First-principles data

Task: estimate the MACE-MPA-0 (machine-learned potential) result for a neutral vacancy on the zinc sublattice in ZnCaMgO3 (P3m1) (24-atom supercell, referenced to the pure elements).
Answer: defect formation energy 4.63 eV

Q: What does MACE-MPA-0 (machine-learned potential) give for a neutral vacancy on the nitrogen sublattice (next to 6 Zr) in TiZrN2 (R-3m) (32-atom supercell, referenced to the pure elements)?
A: The defect formation energy is 3.05 eV.

Q: What does PET-OMAD-S (machine-learned potential) give for neutral antisite selenium on the sulfur sublattice (site 2 of 3) in a sheet of ZrHf2SeS5 (36-atom supercell, referenced to the pure elements)?
A: The defect formation energy is 0.41 eV.

Task: estimate the WC result for a neutral vacancy on the lithium sublattice in LiInO (Cmmm) (-0.8% biaxial strain in the (110) plane of the ordered structure, 24-atom supercell, referenced to the pure elements) (remark: doubtful: it includes the strain energy of another functional's geometry).
Answer: defect formation energy 3.01 eV

Task: estimate the MACE-MPA-0 (machine-learned potential) result for a neutral vacancy on the indium sublattice in Cu3InO2 (R-3m) (24-atom supercell, referenced to the pure elements).
Answer: defect formation energy 0.39 eV

Q: What does RPBE+D3 give for a neutral vacancy on the nitrogen sublattice in cubic GaN (32-atom host supercell, Ga-rich regime) (remark: doubtful: it includes the strain energy of another functional's geometry)?
A: The defect formation energy is 2.72 eV.

Task: estimate the PET-OMat-S (machine-learned potential) result for a neutral Ga vacancy (site 1 of 2) in InGaAlP3 (P3m1) (36-atom cell, from the pure elements).
Answer: defect formation energy 4.21 eV

Q: What does PBE+D3(BJ) give for a neutral vacancy on the indium sublattice (next to 1 Ga and 3 S) in Ga2In2S3Se (P3m1) (32-atom supercell, referenced to the pure elements)?
A: The defect formation energy is 2.55 eV.

Task: estimate the PBEsol result for a neutral Zn vacancy in CdZnO2 (Pmn21) (32-atom cell, from the pure elements).
Answer: defect formation energy 5.66 eV

Task: estimate the AM05 result for neutral hydrogen at an interstitial site in CuAu-ordered AlGaN2 (32-atom supercell, referenced to the pure elements) (remark: doubtful: it includes the strain energy of another functional's geometry).
Answer: defect formation energy 3.11 eV

Task: estimate the optB88-vdW result for a neutral S-on-Ta antisite in a sheet of TaS2 (36-atom cell, S-rich) (remark: doubtful: it includes the strain energy of another functional's geometry).
Answer: defect formation energy 0.62 eV

Q: What does MACE-MPA-0 (machine-learned potential) give for neutral antisite titanium on the tantalum sublattice in Al4TaTi (Imma) (24-atom supercell, referenced to the pure elements)?
A: The defect formation energy is -0.62 eV.

Task: estimate the MACE-MPA-0 (machine-learned potential) result for neutral antisite gallium on the aluminum sublattice in Al2Ga2P3As (Pmm2) (32-atom supercell, referenced to the pure elements).
Answer: defect formation energy 0.36 eV

Q: What does vdW-DF2 give for neutral antisite hafnium on the magnesium sublattice (4-fold site) in ZrHfMg4O8 (C2/m) (28-atom supercell, referenced to the pure elements) (remark: doubtful: it includes the strain energy of another functional's geometry)?
A: The defect formation energy is 2.52 eV.

Q: What does LAK give for a neutral vacancy on the nitrogen sublattice (next to 3 Ga and 1 Sc) in Al2GaScN4 (P3m1) (32-atom supercell, referenced to the pure elements) (remark: doubtful: it includes the strain energy of another functional's geometry)?
A: The defect formation energy is 3.47 eV.

Task: estimate the PET-OMAD-S (machine-learned potential) result for a neutral vacancy on the aluminum sublattice (site 1 of 8) in Al12Hf3Sc (P4mm) (32-atom supercell, referenced to the pure elements).
Answer: defect formation energy 1.73 eV